With HSE, we obtain for CoNi3 [P-6m2] (+1.5% biaxial strain in the (0001) plane, other dimensions held) a theoretical E_gap of 0.00 eV.
Calculations on Y2CoAgO6 [R-3] (on the lattice of Y2CoCuO6) with evGW@r2SCAN (remark: doubtful) yield a theoretical E_gap of 0.82 eV.
With DSH, we obtain for BaPbF6 [R-3] a theoretical E_gap of 7.87 eV.
With N12-SX, we obtain for SnPb3Zn2S6 [#156] (remark: doubtful: so small a gap may close between the k-points) a theoretical E_gap of 0.04 eV.
Calculations on Ti8AgNiPt2 [#10] with HSE yield a theoretical E_gap of 0.00 eV.
With HSE, we obtain for spinel Rh2NiS4 a theoretical E_gap of 0.00 eV.
Calculations on Cd4Te3Se [#215] (biaxially strained by +0.8% in the (001) plane) with PBEsol+D3 yield a theoretical E_gap of 0.42 eV.
Calculations on CsGeBiI6 [#163] with HSE yield a theoretical E_gap of 3.10 eV.